RPBE-D3//r2SCAN+rVV10 gives N2O adsorbed on hydroxylated monoclinic HfO2(-111), with 2.3 terminal OH and 2.3 bridging OH per nm² (coverage 0.76 per nm², intact) (remark: not checked against measurements) an adsorption energy (negative if bound) of -0.35 eV.
RPBE-D3//r2SCAN+rVV10 gives H$_2$ adsorbate on bixbyite In$_2$O$_3$(111) bearing 10.1 F per nm² from fluorination (molecularly adsorbed at 0.56 per nm²) (remark: not checked against measurements; one of several forms of this termination) an adsorption energy (negative if bound) of -0.08 eV.
RPBE//rev-vdW-DF2 predicts that F adatom on Ru(0001) precovered with 15.7 Si atoms per nm² (supercell area of 1.02 nm²) (remark: the same calculation in rev-vdW-DF2 missed its lab check on clean surfaces; the layer is metastable) has an adsorption energy (negative if bound) of -4.43 eV and a change in adsorption energy from the clean surface (positive if weaker) of -0.69 eV.
RPBE-D3//r2SCAN+rVV10 gives MgCp2 adsorbed on dried amorphous SiO2, with strained, exposed Si and 1.4 free OH per nm² (coverage 0.69 per nm², intact) (remark: the same calculation in r2SCAN+rVV10 missed its lab check; partly dissociated, with a bond stretched by over 18%; one small patch, and a learned potential made the glass; the surface is metastable, as it has a lower form; at best metastable, as a reacted form is lower in r2SCAN+rVV10) an adsorption energy (negative if bound) of -1.15 eV.
HSE06-D3//r2SCAN+rVV10 predicts that Hf(NEtMe)4 adsorbed on Si(110), with one H on each top Si atom (molecularly adsorbed at 0.60 per nm²) (remark: not checked against measurements) has an adsorption energy (negative if bound) of -0.83 eV.
RPBE-D3//r2SCAN+rVV10 predicts that SiMe3(NHSiMe3) adsorbed on bare monoclinic ZrO2(-111) (molecularly adsorbed at 0.75 per nm²) (remark: not checked against measurements; at best metastable, as a reacted form is lower in r2SCAN+rVV10) has an adsorption energy (negative if bound) of -1.19 eV.
optB88-vdW//rev-vdW-DF2 gives MoO2Cl2 adsorbed on Mo(110) precovered with 14.3 Zn per nm² (1.12 nm² cell) (remark: the same calculation in rev-vdW-DF2 missed its lab check on clean surfaces) an adsorption energy (negative if bound) of -1.39 eV.
optB88-vdW//rev-vdW-DF2 gives the adsorbate cyclo[CH$_2$CH$_2$CH$_2$CHCH] on a NiAl(110) slab with Al and Ni both in the terminating layer (remark: the same calculation in rev-vdW-DF2 missed its lab check) an adsorption energy (negative if bound) of -0.60 eV and a formation energy (against CH4(g) and H2(g)) of 4.21 eV.
vdW-DF2 gives EtOH adsorbed on TiN(111), with a full layer of O in the places of the next N (coverage 1.08 per nm², intact) (remark: not checked against measurements; the slab relaxes otherwise than in r2SCAN+rVV10; an idealized termination) an adsorption energy (negative if bound) of -1.06 eV.
rev-vdW-DF2//r2SCAN+rVV10 predicts that RuO$_4$ on β-Si$_3$N$_4$(0001) with surface coverages of 6.0 NH$_2$/nm² and 6.0 NH/nm² (molecularly adsorbed at 0.67 per nm²) (remark: not checked against measurements; the gap nearly closes, so it's sensitive to the cell and method) has an adsorption energy (negative if bound) of -0.56 eV.
HSE06-D3//r2SCAN+rVV10 gives H$_2$S adsorption complex on hydroxylated α-Al$_2$O$_3$(1$\bar{1}$02) (4.1 terminal OH/nm², 4.1 bridging OH/nm²) (molecularly adsorbed at 0.82 per nm²) (remark: not checked against measurements; at best metastable, as a reacted form is lower in r2SCAN+rVV10) an adsorption energy (negative if bound) of -1.05 eV.
RPBE//rev-vdW-DF2 predicts that Cu(dmap)2 adsorbed on Al-terminated θ-CuAl2(001) precovered with 21.9 Cu per nm² (1.83 nm² cell, dmap: 1-dimethylamino-2-propoxide) (remark: the same calculation in rev-vdW-DF2 missed its lab check on clean surfaces; the surface itself rearranges; a bond is so stretched that an adsorbate may be little more than its pieces; the layer has a lower arrangement that the search missed; the layer is metastable) has an adsorption energy (negative if bound) of -1.82 eV.